Simulation summary

cubic diamond (C), B_C-Be_C, charge 0, spin 1/2, about Cs symmetry, nucleus: C with 4 C at 1.53 to 1.55 Å, 2.41 Å from the atom with the most spin, mean of 2 alike; r2SCAN on HSE06 geometries (remark: probably depends on the cell's size; in a test radical the isotropic part was over 25% off the all-electron value); isotropic ¹³C hyperfine coupling constant 11.5 MHz; dipolar part of the ¹³C hyperfine interaction, (A∥ − A_iso)/2 4.25 MHz
4H-SiC, Mg_Si-C_i, 4H polytype, charge -1, spin 1/2, on the quasi-cubic site of Si, about Cs symmetry, nucleus: C with 1 C at 1.27 Å, 2 Si at 1.79 to 1.95 Å and 1 Mg at 2.22 Å, part of the defect and with the most spin, mean of 2 alike; PBEsol on HSE06 geometries; isotropic ¹³C hyperfine coupling constant 75.5 MHz; dipolar part of the ¹³C hyperfine interaction, (A∥ − A_iso)/2 23.9 MHz; spin-up minus spin-down electron count in the atom's Voronoi cell 0.252 electrons